Calculated properties

When a 4-atom Ru cluster on Cu(100) (lowest form found, unreacted with the surface) is calculated with RPBE (remark: the same calculation in r2SCAN+rVV10 missed its lab check), the energy per atom to break the cluster up completely into isolated adatoms on the surface is 1.29 eV, the energy required to detach a single atom from the cluster onto the bare surface as an isolated adatom is 2.57 eV, the energy per atom relative to the bulk metal is 1.51 eV, the cohesive energy per atom of the adsorbed cluster, including its bonding to the surface, vs. free atoms (positive = bound) is 4.47 eV and the energy cost of dividing into two surface-bound clusters with 2 and 2 atoms is 2.38 eV.
We ran rev-vdW-DF2 on a cluster of 3 W atoms on a MoSe₂ monolayer (lowest form found, unreacted with the surface) (remark: the same calculation in r2SCAN+rVV10 missed its lab check; rests on an intact structure that is metastable against reacting with the surface; the flat form isn't level) and found that its energy per atom to break the cluster up completely into isolated adatoms on the surface is 2.67 eV, its energy required to detach a single atom from the cluster onto the bare surface as an isolated adatom is 4.36 eV, its energy per atom relative to the bulk metal is 4.33 eV and its cohesive energy per atom of the adsorbed cluster, including its bonding to the surface, vs. free atoms (positive = bound) is 4.40 eV.
When a 3-atom In cluster on the hydroxylated α-Al₂O₃(0001) surface (bridging OH density 15.3 nm⁻²) (lowest form found, unreacted with the surface) is calculated with rev-vdW-DF2 (remark: the same calculation in r2SCAN+rVV10 missed its lab check), the energy per atom to break the cluster up completely into isolated adatoms on the surface is 0.49 eV, the energy required to detach a single atom from the cluster onto the bare surface as an isolated adatom is 0.87 eV and the cohesive energy per atom of the adsorbed cluster, including its bonding to the surface, vs. free atoms (positive = bound) is 1.37 eV.
We ran RPBE on a 5-atom Rh cluster on clean beta-phase Mo₂N(001) (lowest form found, unreacted with the surface) (remark: the same calculation in r2SCAN+rVV10 missed its lab check) and found that its energy per atom to break the cluster up completely into isolated adatoms on the surface is -0.03 eV, its energy required to detach a single atom from the cluster onto the bare surface as an isolated adatom is 0.23 eV, its energy per atom relative to the bulk metal is 0.42 eV and its cohesive energy per atom of the adsorbed cluster, including its bonding to the surface, vs. free atoms (positive = bound) is 4.57 eV.
We ran RPBE on Ti_2/c-TaN(100) (clean surface, distorted cubic substrate) (lowest form found, unreacted with the surface) (remark: the same calculation in r2SCAN+rVV10 missed its lab check; rests on an intact structure that is metastable against reacting with the surface; a soft, vacancy-free slab, unlike the real crystal) and found that its energy per atom to break the cluster up completely into isolated adatoms on the surface is 0.56 eV, its energy required to detach a single atom from the cluster onto the bare surface as an isolated adatom is 1.11 eV, its energy per atom relative to the bulk metal is 1.07 eV and its cohesive energy per atom of the adsorbed cluster, including its bonding to the surface, vs. free atoms (positive = bound) is 3.74 eV.
When a 2-atom Cu cluster on bare RuO2(110) (lowest form found, unreacted with the surface) is calculated with r2SCAN+rVV10 (remark: this method missed its lab check; the slab's magnetism may be an artefact), the energy per atom to break the cluster up completely into isolated adatoms on the surface is 0.76 eV, the energy required to detach a single atom from the cluster onto the bare surface as an isolated adatom is 1.52 eV, the energy per atom relative to the bulk metal is 0.92 eV and the cohesive energy per atom of the adsorbed cluster, including its bonding to the surface, vs. free atoms (positive = bound) is 3.22 eV.
When 5-atom Sb cluster on the Ta(110) surface (lowest form found, unreacted with the surface) is calculated with RPBE (remark: the same calculation in r2SCAN+rVV10 missed its lab check), the energy per atom to break the cluster up completely into isolated adatoms on the surface is -0.02 eV, the energy required to detach a single atom from the cluster onto the bare surface as an isolated adatom is 0.03 eV, the cohesive energy per atom of the adsorbed cluster, including its bonding to the surface, vs. free atoms (positive = bound) is 3.98 eV and the energy cost of dividing into two surface-bound clusters with 3 and 2 atoms is 0.02 eV.
We ran rev-vdW-DF2 on a cluster of 6 Ni atoms on a WS₂ monolayer (lowest form found, unreacted with the surface) (remark: the same calculation in r2SCAN+rVV10 missed its lab check) and found that its energy per atom to break the cluster up completely into isolated adatoms on the surface is 0.15 eV, its energy required to detach a single atom from the cluster onto the bare surface as an isolated adatom is 0.16 eV, its energy per atom relative to the bulk metal is 1.56 eV, its energy cost of dividing into two surface-bound clusters with 4 and 2 atoms is 0.32 eV and its energy cost of dividing into two surface-bound clusters with 3 and 3 atoms is 0.26 eV.